compound  case  functional  remark  result
amorphous In-Ga-Zn oxide (In:Ga:Zn = 1:1:4)  O atom (bonded to 2 In and 2 Zn at 1.97 to 2.34 Å), defect-free, quenched sample 4  HSE06 on r2SCAN geometries  such values missed their lab check; a learned potential made the glass; the sign means little, as η is near 1  ¹⁷O quadrupole coupling C_Q (eQV_zz/h) -2.60 MHz
Sn at the coincidence interface of Cu(111) with two sheets of graphene  solute coverage of one atom per 0.66 nm², surface unit cells matched 12:13, relative rotation 16.1°, -1.5% and -1.5% strain on graphene  r2SCAN+rVV10  not checked against measurements; an idealized interface, with no sites tried inside the graphene  free-surface segregation energy from a substitutional site in bulk Cu (negative if bound) (solute on the graphene fracture surface) 2.55 eV
gaseous RuCl2Br2  name: dibromodichlororuthenium  PBE0-D3(BJ)//ωB97X-D3(BJ)  not checked against measurements  ionization energy without geometry relaxation 9.18 eV; adiabatic ionisation energy 9.14 eV; VEA 2.95 eV; adiabatic EA 3.99 eV; negative-ion vertical detachment energy 4.48 eV
attack by H2O2, with retention of its O–O bond, that ruptures the Ge–O bond of a Ge(OH)3-OGe(OH)3 cluster representing GeO2 in aqueous medium  3 additional explicit H₂O, etchant at 1 mol L⁻¹, associative reaction path  ωB97M-V/SMD//B3LYP-D4  this method missed its lab check  electronic complexation energy (reactant complex minus separated reactants) -65.0 kJ/mol; electronic energy change from the isolated reactants to the first TS (germanium–oxygen bond formation and hydrogen transfer) -29.8 kJ/mol; electronic energy ΔE of the first intermediate (an adduct) with the separated reactants as zero -32.1 kJ/mol; ΔE(TS2, H transfer) relative to separated reactants -21.4 kJ/mol; ΔEel(separated reactants → adduct IM2) -25.0 kJ/mol; third-step (Ge–O bond scission) transition-state electronic energy relative to the reactants at infinite separation -29.7 kJ/mol